Computed values

compound  system  functional  remark  result
amorphous In-Ga oxide (In:Ga = 1:2)  O atom (bonded to 3 In and 1 Ga; 2.61 Å from the defect) at an O vacancy holding one H (charge -1; as H on metal; the missing O was bonded to 2 Ga; nearest metals Ga at 1.4 Å, Ga at 1.7 Å, Ga at 2.6 Å, In at 2.9 Å and In at 3.5 Å)  r2SCAN meta-GGA  such values missed their lab check; a learned potential made the glass; metals trap two of the electrons, and in HSE06 such forms are almost never as stable as charge +1  oxygen-17 quadrupolar coupling C_Q 3.45 MHz; quadrupolar asymmetry 0.56
a-InGaZnO (In:Ga:Zn = 2:1:3)  O atom (bonded to 1 Ga and 3 Zn at 1.96 to 2.03 Å), defect-free, quenched sample 6  HSE06 on r2SCAN geometries  such values missed their lab check; a learned potential made the glass  oxygen-17 quadrupolar coupling C_Q -3.27 MHz
amorphous Ga-Zn oxide (Ga:Zn = 1:2)  O atom (bonded to 1 Ga and 3 Zn; to 1 Ga and 2 Zn without the defect; 3.58 Å from the defect) at interstitial H (charge -1; as a hydroxyl; nearest metals Ga at 2.4 Å, Zn at 2.5 Å, Zn at 2.5 Å, Zn at 2.7 Å and Zn at 2.7 Å)  LAK on r2SCAN geometries  such values missed their lab check; a learned potential made the glass; metals trap two of the electrons, and in HSE06 such forms are almost never as stable as charge +1; includes a lasting rearrangement of the glass  oxygen-17 quadrupolar coupling C_Q -2.86 MHz
a-InGaZnO (In:Ga:Zn = 1:3:2)  O atom (bonded to 1 Ga and 3 Zn at 1.88 to 2.23 Å), defect-free, quenched sample 6  HSE06 on r2SCAN geometries  such values missed their lab check; a learned potential made the glass  oxygen-17 quadrupolar coupling C_Q 3.75 MHz
a-InGaZnO (In:Ga:Zn = 5:1:6)  O atom (bonded to 1 In and 3 Zn; 2.84 Å from the defect) at an O vacancy holding two H (charge 0; as two H on metals; the missing O was bonded to 4 Zn; nearest metals Zn at 1.9 Å, Zn at 1.9 Å, Zn at 1.9 Å, Zn at 2.2 Å and Ga at 3.5 Å)  HSE06 on r2SCAN geometries  such values missed their lab check; a learned potential made the glass  oxygen-17 quadrupolar coupling C_Q 2.15 MHz
non-crystalline In-Zn oxide of metal composition In:Zn = 1:1  O atom (neighbours Zn at 2.01 Å (which has 4 O), Zn at 2.04 Å (4 O), In at 2.13 Å (5 O), In at 2.15 Å (5 O); 3.94 Å from the defect) at an O vacancy holding one H (charge +1; as H on metal; the missing O was bonded to 3 In; nearest metals In at 1.9 Å, In at 2.3 Å, In at 2.6 Å, Zn at 3.3 Å and Zn at 3.3 Å)  HSE06 on r2SCAN geometries  such values missed their lab check; a learned potential made the glass; includes a lasting rearrangement of the glass  oxygen-17 quadrupolar coupling C_Q 3.22 MHz; quadrupolar asymmetry 0.53
non-crystalline Ga-Zn oxide of metal composition Ga:Zn = 2:1  O atom (bonded to 2 Ga and 2 Zn; 3.35 Å from the defect) at interstitial H (charge +1; as a hydroxyl; nearest metals Ga at 2.3 Å, Ga at 2.5 Å, Ga at 2.5 Å, Ga at 2.7 Å and Zn at 2.8 Å)  r2SCAN meta-GGA  such values missed their lab check; a learned potential made the glass; includes a lasting rearrangement of the glass  oxygen-17 quadrupolar coupling C_Q -3.07 MHz; quadrupolar asymmetry 0.20
a-InGaZnO4  O atom (bonded to 2 In, 1 Ga and 1 Zn; to 3 In and 1 Zn without the defect; 3.80 Å from the defect) at an O vacancy with one H 3.5 Å away (charge -1; as H on metal; the missing O was bonded to 3 In and 1 Zn; the metals nearest to the vacant site are Zn at 1.5 Å, Zn at 1.7 Å, Zn at 1.8 Å, Zn at 2.4 Å and Zn at 3.2 Å)  r2SCAN meta-GGA  such values missed their lab check; a learned potential made the glass; metals trap two of the electrons, and in HSE06 such forms are almost never as stable as charge +1; includes a lasting rearrangement of the glass  oxygen-17 quadrupolar coupling C_Q 2.40 MHz; quadrupolar asymmetry 0.30
a-InGaZnO (In:Ga:Zn = 4:1:1)  O atom (bonded to 1 In, 1 Ga and 1 Zn at 1.82 to 2.23 Å), defect-free, quenched sample 7  r2SCAN meta-GGA  such values missed their lab check; a learned potential made the glass  oxygen-17 quadrupolar coupling C_Q 5.95 MHz; quadrupolar asymmetry 0.67
amorphous In-Ga-Zn oxide (In:Ga:Zn = 1:4:1)  O atom (bonded to 3 Ga; 2.66 Å from the defect) at an O vacancy (charge 0; the missing O was bonded to 3 Ga; nearest metals Ga at 1.4 Å, Ga at 1.7 Å, Ga at 2.0 Å, Ga at 3.3 Å and Ga at 3.7 Å)  HSE06 on r2SCAN geometries  such values missed their lab check; a learned potential made the glass; includes a lasting rearrangement of the glass  oxygen-17 quadrupolar coupling C_Q 6.53 MHz
amorphous In-Ga-Zn oxide (In:Ga:Zn = 3:2:1)  O atom (bonded to 3 In and 1 Ga; 2.84 Å from the defect) at an O vacancy holding two H (charge 0; as two H on metals; the missing O was bonded to 3 In and 1 Ga; nearest metals In at 2.1 Å, Ga at 2.2 Å, In at 2.4 Å, In at 2.4 Å and Ga at 3.7 Å)  r2SCAN meta-GGA  such values missed their lab check; a learned potential made the glass; the sign means little, as η is near 1  oxygen-17 quadrupolar coupling C_Q -1.90 MHz; quadrupolar asymmetry 0.95
amorphous In-Zn oxide (In:Zn = 1:2)  O atom (bonded to 4 Zn; to 1 In and 4 Zn without the defect; 2.50 Å from the defect) at an O vacancy (charge +2; the missing O was bonded to 3 Zn; nearest metals Zn at 2.1 Å, Zn at 2.2 Å, Zn at 2.8 Å, Zn at 2.8 Å and Zn at 3.2 Å)  HSE06 on r2SCAN geometries  such values missed their lab check; a learned potential made the glass  oxygen-17 quadrupolar coupling C_Q -1.90 MHz
a-InGaZnO (In:Ga:Zn = 4:2:3)  O atom (bonded to 1 In and 2 Ga; 2.71 Å from the defect) at an O vacancy with one H 2.7 Å away (charge -1; as H on metal; the missing O was bonded to 1 In, 1 Ga and 1 Zn; the metals nearest to the vacant site are Zn at 1.8 Å, In at 1.8 Å, In at 2.8 Å, In at 2.9 Å and Ga at 3.1 Å)  LAK on r2SCAN geometries  such values missed their lab check; a learned potential made the glass; metals trap two of the electrons, and in HSE06 such forms are almost never as stable as charge +1  oxygen-17 quadrupolar coupling C_Q -4.04 MHz
non-crystalline In-Ga oxide of metal composition In:Ga = 3:1  O atom (bonded to 3 In and 1 Ga; to 2 In and 1 Ga without the defect; 3.86 Å from the defect) at interstitial H (charge -1; as a hydroxyl; nearest metals In at 2.6 Å, In at 2.6 Å, In at 2.7 Å, In at 2.7 Å and In at 3.1 Å)  HSE06 on r2SCAN geometries  such values missed their lab check; a learned potential made the glass; metals trap two of the electrons, and in HSE06 such forms are almost never as stable as charge +1; includes a lasting rearrangement of the glass  oxygen-17 quadrupolar coupling C_Q 3.77 MHz
a-InGaZnO (In:Ga:Zn = 1:2:1)  O atom (bonded to 3 Ga at 1.84 to 1.90 Å), defect-free, quenched sample 7  r2SCAN meta-GGA  such values missed their lab check; a learned potential made the glass  oxygen-17 quadrupolar coupling C_Q 5.25 MHz; quadrupolar asymmetry 0.26
non-crystalline In-Ga oxide of metal composition In:Ga = 1:5  O atom (bonded to 1 In and 2 Ga at 1.82 to 2.16 Å), defect-free, quenched sample 7  r2SCAN meta-GGA  such values missed their lab check; a learned potential made the glass  oxygen-17 quadrupolar coupling C_Q 5.74 MHz; quadrupolar asymmetry 0.28